Computed values

- HfPd2Ag (P4/mmm), (110) surface, 7.2 Å film: PBEsol γ_surf 1.54 J/m²
- ScRhPtIn (I-4m2), (100) surface plane, slab thickness = 6.4 Å: HSE12s (remark: doubtful: it includes the strain energy of another functional's geometry) γ_surf 1.60 J/m²
- Hf3Ti2TaN6 (C2/m), (010) surface plane, slab thickness = 9.3 Å: HISS (remark: doubtful: it includes the strain energy of another functional's geometry) γ_surf 2.68 J/m²
- TiW2CrN2 (P4mm), (110) surface plane, slab thickness = 8.4 Å: MACE-MPA-0 (machine-learned potential) γ_surf 1.86 J/m²
- Zr2O (P42/mnm), (001) surface plane, slab thickness = 9.8 Å: r²SCAN γ_surf 1.87 J/m²
- Hf2Zr2TiN5 (I4mm), (110) surface plane, slab thickness = 6.7 Å: r²SCAN γ_surf 1.53 J/m²
- Pt4Zn3Ga (I4/mmm), (100) surface plane, slab thickness = 4.0 Å: r²SCAN γ_surf 1.67 J/m²
- V5Mo4 (I4/mmm), (110) surface plane, slab thickness = 6.4 Å: MACE-MPA-0 (machine-learned potential) γ_surf 2.77 J/m²
- Sc2RhZn (Fm-3m), (110) surface plane, slab thickness = 4.6 Å: PBEsol γ_surf 1.35 J/m²
- NbRhAl2 (P4/mmm), (110) surface plane, slab thickness = 8.3 Å: r²SCAN+D3(BJ)-ATM γ_surf 2.28 J/m²
- AlBNP (P3m1), (11-20) surface, 7.9 Å film: BEEF-vdW (remark: doubtful: it includes the strain energy of another functional's geometry) γ_surf 1.35 J/m²
- Mg2TaN3 (C2/c), (110) surface plane, slab thickness = 14.9 Å: HSE06 γ_surf 1.52 J/m²
- Cd2SeTe (P4/nmm), (100) surface plane, slab thickness = 8.3 Å: PBEsol γ_surf 0.18 J/m²
- LaC8 (P6/mmm), (10-11) surface plane, slab thickness = 12.7 Å: r²SCAN+D3(BJ) γ_surf 1.55 J/m²
- Zr2AlSi2 (Immm), (100) surface plane, slab thickness = 3.9 Å: r²SCAN+SOC (remark: doubtful: it includes the strain energy of another functional's geometry) γ_surf 1.80 J/m²
- MoNiSi (Pnma), (100) surface plane, slab thickness = 6.0 Å: r²SCAN+rVV10 (remark: doubtful: it includes the strain energy of another functional's geometry) γ_surf 3.29 J/m²
- ZrIrP (P-62m), (10-10) surface plane, slab thickness = 5.5 Å: PBEsol γ_surf 2.39 J/m²
- NaAgF2 (C2/m), (100) surface, 10.9 Å film: LDA (remark: doubtful: it includes the strain energy of another functional's geometry) γ_surf 0.31 J/m²
- InBP2 (P3m1), (11-20) surface plane, slab thickness = 7.2 Å: HSE06 (remark: doubtful: it includes the strain energy of another functional's geometry) γ_surf -0.05 J/m²
- CaCu2As2 (P4/nmm), (100) surface, 4.1 Å film: SevenNet-0 (machine-learned potential) γ_surf 0.58 J/m²
- Pd4Cu5 (I4/mmm), (110) surface, 17.0 Å film: MEAM (force field) γ_surf 1.40 J/m²
- TaAlN2 (P3m1), (11-20) surface, 7.8 Å film: AM05 (remark: doubtful: it includes the strain energy of another functional's geometry) γ_surf 1.39 J/m²
- Rh8In (I4/mmm), (110) surface, 11.5 Å film: r²SCAN γ_surf 2.50 J/m²
- AgInSe2 (P3m1), (11-20) surface plane, slab thickness = 8.6 Å: LDA (remark: doubtful: it includes the strain energy of another functional's geometry) γ_surf 0.29 J/m²
- ScBi2S4Cl (C2/m), (010) surface plane, slab thickness = 7.8 Å: PET-OMat-S (machine-learned potential) γ_surf 0.36 J/m²
- TaNb4Mo5 (P4/mmm), (110) surface plane, slab thickness = 9.0 Å: SevenNet-l3i5 (machine-learned potential) γ_surf 2.26 J/m²
- Zn2SeTe (I-42d), (110) surface plane, slab thickness = 10.4 Å: WC (remark: doubtful: it includes the strain energy of another functional's geometry) γ_surf 0.43 J/m²
- MgMnBi2S4Br2 (C2/m), (010) surface plane, slab thickness = 7.8 Å: PBEsol (remark: not the ground state) γ_surf 0.42 J/m²
- BaIr2 (P4332), (001) surface plane, slab thickness = 5.0 Å: LDA (remark: doubtful: it includes the strain energy of another functional's geometry) γ_surf 1.90 J/m²
- Sc3Co2Pd (P4/mmm), (110) surface, 8.9 Å film: LDA (remark: doubtful: it includes the strain energy of another functional's geometry) γ_surf 1.94 J/m²
- Cu2InSn (Pmmn), (001) surface, 14.2 Å film: PBEsol γ_surf 0.97 J/m²
- Mo2PtC (P-3m1), (10-10) surface plane, slab thickness = 10.0 Å: PBEsol γ_surf 2.31 J/m²